Computed values

B2 CoFe (Pm-3m); LDA; density of states within about 0.2 eV of the Fermi level 0.995 states/eV per atom; mean Fermi velocity 3.052 10⁵ m/s; spin polarisation near the Fermi level -68.80 %; largest spin moment on one atom 2.532 μB [experiment: ordered moment 3 μB (B2, for Fe, ordered alloy, approximate value, polarised neutron diffraction)]
rhombohedral Y3C (R-3c), cell parameters taken from Y3O; OFR2; density of states within about 0.2 eV of the Fermi level 1.339 states/eV per atom
CsGeAs (P3m1); r2SCAN; mean electron mass 0.18 electron masses
monoclinic ordered Ge0.8Si0.2 (C2/m); r2SCAN; lowest optical phonon at the zone centre (negative if imaginary) 73.69 cm⁻¹; mean lattice thermal conductivity at 300 K 45.13 W/(m K); mean lattice thermal conductivity at 300 K with a single isotope of each element 51.62 W/(m K)